With r2SCAN with semicore states, we obtain for a Zn atom (bonded to 4 O at 1.90 to 2.08 Å) in amorphous InGaZnO4 (cooled at 3 K/ps) (defect-free, quenched sample 5) (remark: such values missed their lab check; a learned potential made the glass) a quadrupole coupling C_Q of ⁶⁷Zn of -19.9 MHz.